bare Ru(0001), band of the symmetric Pt-C stretch of CH3 bonded to Pt (one mode per cell) at the reacting site after the step Pt(MeCp)Me3 → C9H15Pt* + H* (Pt(MeCp)Me3 dissociates at a C-H bond of the ring's methyl), 1.0 nm² cell | PBEsol (remark: not checked against measurements; the product may have lower forms) | IR band intensity per simulation cell (electric field along the surface normal): 10 km/mol
(101) surface of α-cristobalite SiO2 with 4.9 Q³ silanols/nm², band of the O-H stretch of weakly hydrogen-bonded OH bonded to Si (the higher in wavenumber of 2 such; 3 modes per cell) at the reacting site before the step O-H* + HfI4 → O-HfI3* + HI, supercell cross-section 1.6 nm² | PBEsol (remark: not checked against measurements) | IR band intensity per simulation cell (electric field along the surface normal): 4.5 km/mol
hydrogen-terminated silicon (100)-(2×1) with one hydrogen atom at each end of every dimer, band of the C-C stretch of CH2 bonded to C and Si (mixed with the rock of CH3 bonded to C; C-C stretch of CH3 bonded to C; one mode per cell) at the reacting site after the step Si-H* + Si(nPr)(OMe)3 → Si-Si(nPr)(OMe)2* + MeOH, supercell cross-section 1.2 nm² | PBEsol (remark: not checked against measurements; the product may have lower forms; rough, from few k-points) | sum of the two in-plane components of the infrared intensity per cell: 1.5 km/mol
HfO2(-111) (monoclinic, hydroxylated, terminal OH 2.3/nm², bridging OH 2.3/nm²), band of the antisymmetric Si-Cl stretch of Cl bonded to Hf and Si (mixed with the antisymmetric Hf-O stretch of O bonded to three Hf and Si; antisymmetric Hf-O stretch of OH bonded to two Hf; one mode per cell) at the reacting site after the step O-H* + SiCl4 → O-SiCl3* + HCl, supercell cross-section 1.3 nm² | PBEsol (remark: not checked against measurements; the product may have lower forms; less sure, as it couples to atoms that were held) | IR band intensity per simulation cell (electric field along the surface normal): 0.0 km/mol
amorphous InGaZnO4 with 6.9 OH per nm², band of the Ga-O stretch of OH bonded to Ga (the lower in wavenumber of 2 such; one mode per cell) at the reacting site before the step O-GaMe2* + H2O → O-GaMe(OH)* + CH4 (earlier: GaMe3 binds at O-H and loses Me as CH4), 1.2 nm² cell | PBEsol (remark: not checked against measurements; one small patch, and a learned potential made the glass; noisy force constants; rough, from few k-points) | sum of the two in-plane components of the infrared intensity per cell: 14 km/mol
NH2/NH-terminated amorphous Si3N4 (4.3 NH2/nm², 4.3 NH/nm²), band of the antisymmetric C-H stretch of CH3 bonded to N (the highest in wavenumber of 3 such; 2 modes per cell) at the reacting site after the step N-H* + Hf(NMe2)4 → N-Hf(NMe2)3* + HNMe2, supercell cross-section 1.2 nm² | PBEsol (remark: not checked against measurements; one small patch, and a learned potential made the glass; the product may have lower forms; rough, from few k-points) | sum of the two in-plane components of the infrared intensity per cell: 74 km/mol
adsorbate-free α-Al2O3(0001), band of the symmetric C-H stretch of CH3 bonded to Si (2 modes per cell) at the reacting site after the step SiMe3Cl → SiMe3* + Cl*, supercell cross-section 1.4 nm² | PBEsol (remark: not checked against measurements; other bonds also changed, which the equation doesn't show; the product may have lower forms; rough, from few k-points) | sum of the two in-plane components of the infrared intensity per cell: 24 km/mol
clean (110) surface of molybdenum, band of the symmetric stretch of H bonded to Mo and Si (mixed with the antisymmetric stretch of H bonded to Mo and Si; one mode per cell) at the reacting site after the step SiH2Cl* → SiH2* + Cl* (earlier: SiH2Cl2 dissociates at its bond to Cl), supercell cross-section 1.1 nm² | rev-vdW-DF2 (remark: not checked against measurements; the product may have lower forms) | IR band intensity per simulation cell (electric field along the surface normal): 8.2 km/mol